Calculated properties

Q: What does r2SCAN+U give for a neutral Al vacancy in RbAlW2O8 in P-3m1 (Al-rich)?
A: The formation energy is 12.39 eV.

Q: What does r²SCAN give for Ti2NiSi2 in C2/m?
A: The shear modulus is 79 GPa and the Young's modulus is 206 GPa.

Task: estimate the r²SCAN result for Ti26Hf13C26O in R-3 (spin polarisation off).
Answer: volume 12.9 Å³ per atom

Q: What does r²SCAN give for CdPt7Ge2 in I4/mmm?
A: The volume is 16.4 Å³ per atom.

Task: estimate the r²SCAN result for AlPd2Eu in Pnma.
Answer: shear modulus 29 GPa and Young's modulus 79 GPa

Task: estimate the r²SCAN result for a neutral Co vacancy (V_Co) in Co2Fe in P4/mmm (Co-rich).
Answer: formation energy 1.65 eV

Task: estimate the r²SCAN result for ScIr3B in Pm-3m.
Answer: elongation of the equilibrium shape 1, flatness of the equilibrium shape 1, share of the equilibrium shape on its main form of face 32 %, mean surface energy of the equilibrium shape 2.228 J/m², formation energy of a 5 nm particle -0.463 eV per atom and sphericity of the equilibrium shape 0.97

Task: estimate the r2SCANh result for In8Al24SbP31 in R3m.
Answer: theoretical band gap with spin-orbit coupling 2.23 eV, density 3.15 g/cm³ and energy above competing phases 28 meV/atom

Task: estimate the r²SCAN result for a (211) slab of IrMoTa2 in P42/mmc.
Answer: surface energy 2.89 J/m²

Q: What does r²SCAN give for W2HoLiO8 in P2/c?
A: The density is 7.66 g/cm³ and the energy above competing phases is -19 meV/atom.

Task: estimate the r2SCAN+rVV10 result for Cs3CoN6O12 in Fm-3.
Answer: formation energy -0.90 eV per atom

Task: estimate the r²SCAN result for TaZn2 in P63/mmc.
Answer: volume 14.6 Å³ per atom